Computed values

Task: estimate the r2SCAN+U result for Bi2CrFeO6 (R3).
Answer: mh* (ab plane) 1.9 m₀ and hole effective mass along the c axis 2.7 m₀

Task: estimate the r²SCAN result for Ho2S5Zr (Pnma).
Answer: hole effective mass along the c axis 0.52 m₀, hole effective mass along the b axis 0.82 m₀ and hole effective mass along a 0.93 m₀

Q: What does r2SCAN+rVV10 give for Be(NO3)2·4H2O (I-42d)?
A: The mh* (ab plane) is 8.6 m₀ and the hole effective mass along the c axis is 41 m₀.

Task: estimate the r2SCAN+U result for CdMn2O14P4 (P-1).
Answer: hole effective mass along a 2.4 m₀

Task: estimate the r²SCAN result for GeMgO4Zn (Imma).
Answer: hole effective mass along a 0.95 m₀, hole effective mass along the b axis 4.2 m₀ and hole effective mass along the c axis 6.0 m₀

Q: What does r2SCAN+rVV10 give for C3H6KO7P (P2_12_12_1)?
A: The hole effective mass along a is 5.4 m₀.

Task: estimate the r²SCAN result for CClGdN2 (P2_1/m).
Answer: m* of holes at 23° from the a-axis 1.3 m₀, hole effective mass mh* at 7° to the [101] axis 6.1 m₀ and hole effective mass along the b axis 6.4 m₀

Q: What does r²SCAN give for F11ZnZr2 (C2/c)?
A: The m* of holes at 6° from the a-axis is 6.7 m₀, the hole effective mass along the b axis is 18 m₀ and the hole eff. mass (6° from ab-plane normal) is 43 m₀.

Task: estimate the r2SCAN+rVV10 result for Rb2S3V (C2/m).
Answer: hole effective mass along the b axis 1.4 m₀ and hole effective mass along the c axis 28 m₀

Q: What does r²SCAN give for Ag2Na2Se4U (C2/m)?
A: The hole effective mass along the b axis is 0.59 m₀, the hole eff. mass (12° from ab-plane normal) is 9.1 m₀ and the m* of holes at 12° from the a-axis is 20 m₀.

Task: estimate the r²SCAN result for La3PuO4Cl4 (Pmm2).
Answer: hole effective mass along a 12 m₀

Task: estimate the r²SCAN result for BNaRaS3 (C2/m).
Answer: hole effective mass along the b axis 0.67 m₀, m* of holes at 9° from the a-axis 1.2 m₀ and hole eff. mass (9° from ab-plane normal) 15 m₀